Calculated properties

crystal	case	functional	remark	integrated molar absorption coefficient summed over their IR stretching bands (before the step, field normal to the surface) [km/mol]
amorphous SiO2 with a surface OH density of 4.1 nm⁻²	cell's unreacted O-H bonds (1, held in place) around the step O-H* + O-HfCl3* → (O)2HfCl2* + HCl (earlier: HfCl4 binds at O-H and loses Cl as HCl), cell area 1.5 nm²	PBEsol Born charges	not checked against measurements; one small patch, and a learned potential made the glass; rough, from few k-points	0.0